Simulation summary

Crystal & Symmetry & System & Theory & Remark & Result \\
\hline
trigonal Sr$_{3}$ScTi$_{2}$O$_{9}$ & P$\bar{3}$m1 & neutral Sr monovacancy (site 2 of 2), 30 atoms per supercell & EV93 & - & electronic DOS in a window of about ±0.4 eV centered on the Fermi energy 0.634 states/eV per atom \\
monoclinic Hf$_{2}$ZrSnS$_{8}$ & C2/m & 2D form, 3 ML & BEEF-vdW & - & CBM effective mass 0.39 m0 \\
rhombohedral La$_{2}$FePdO$_{6}$ & R$\bar{3}$ & - & MS1 & not the ground state & electronic DOS in a window of about ±0.4 eV centered on the Fermi energy 0.274 states/eV per atom; spin polarization near the Fermi level -26.90 %; largest local spin magnetic moment μ$_{spin}$ 2.834 μ_B \\
YPtPdIn & - & (110) slab, ≈12 Å thick, In → Al substitution at the outermost In sites & HISS & - & vacuum work function 3.4 eV \\